{"formula": "W5Co3Pt2", "sg": "P4/mmm", "xc": "LDA", "mean density of states in a window of roughly ±0.2 eV centred on EF [states/eV per atom]": 0.620}